Simulation summary

formula, system, theory, remark, ¹⁷O quadrupolar coupling constant C_Q [MHz]
amorphous InGaZnO4 with a low mass density of 5.53 g cm⁻³, "O atom (bonded to 1 Ga and 2 Zn; 3.58 Å from the defect) at interstitial H (charge +1; as a hydroxyl; nearest metals Zn at 2.5 Å, Zn at 2.5 Å, In at 2.8 Å, Zn at 3.4 Å and In at 3.5 Å)", LAK on r²SCAN geometries, such values missed their lab check; a learned potential made the glass, 5.01